monoclinic Rb₂SiSeS₂ [C2/m]
functional: r2SCAN+rVV10
density: 3.14 g/cm³
energy above competing phases: -1 meV/atom
cohesive energy: 3.82 eV/atom